{"formula": "HfSSe", "sg": "P3m1, No. 156", "case": "ultrathin sheet, 3 layers", "xc": "DFT (LDA)", "remark": "doubtful", "electron affinity (EA) [eV]": 5.29}